Computed values

Compound  System  Method  Remark  Shortest Mn-Si contact [angstrom]  Shortest Mn-Ni contact [angstrom]  q_Bader(Mn solute) [e]  Normal expansion relative to the clean grain boundary [angstrom]  Mn solute magnetic moment [μB]
Mn on the Ni site at the (101) twin boundary in MnP-type NiSi  boundary loaded with 1.98 solute atoms per nm²  r2SCAN meta-GGA  a lower structure may exist; the solute's site lies off the boundary plane  2.38  2.56  0.63  0.12  3.35